Computed values

CdZn3O4 [R3m] / HSE06 / atomic volume: 12.9 A^3/atom
CdZn3S4 [R3m], at 3 GPa / r2SCAN+D3(BJ)-ATM / direction-averaged optical dielectric constant: 5.465 / long-wavelength index of refraction (isotropic average): 2.338 / birefringence Δn (n_e − n_o): 0.046
Rb3WS4 [I-43m] / r2SCAN+SOC / formation energy per atom: -1.14 eV per atom
HfTiZnIn [P4mm] / HSE06 / calculated E_g: 0.00 eV
MoV5 [Cmmm] / BLYP / density of states within about 0.2 eV of the Fermi energy: 1.431 states/eV per atom
LiRhF4 [Cmmm], -1.2% uniaxial strain along [010] / r2SCAN (remark: without LO-TO splitting) / highest Γ-point phonon frequency: 571 cm-1
SnGeSeTe [R3m] / PET-OMat-S (machine-learned potential) / atomic volume: 28.5 A^3/atom
Cs2CaH2F2 [I4/mmm], at 4 GPa / PBEsol / atomic volume: 19.5 A^3/atom
Cs2CdGeS4 [I-4] / PBEsol / formation energy per atom: -0.88 eV per atom
Rb3BAs2 [C2/c] / evGW@r2SCAN / calculated E_g: 3.00 eV
NbNi2Si2 [I4/mmm] / r2SCAN / wavenumber of the lowest-lying optical phonon at the Brillouin zone centre (negative if imaginary): 157.6 cm-1
RbNaMg2Bi2 [P4mm] / PBEsol (remark: doubtful: the gap is so narrow that the bands may be inverted) / CBM effective mass: 0.04 m_e
Mo4AlC2As [P-6m2] / HSE06 (remark: doubtful: it includes the strain energy of another functional's geometry) / formation energy per atom: -0.11 eV per atom
Cd5HgTe6 [P3m1] / r2SCAN / formation energy per atom: -0.50 eV per atom
TiS2 (titanium disulfide) [P63mc], +0.8% biaxial strain in the (0001) plane / rVV10 (remark: without LO-TO splitting) / highest Γ-point phonon frequency: 362 cm-1
HCoO2 [Cmc21] / vdW-DF-cx / formation energy per atom: -1.19 eV per atom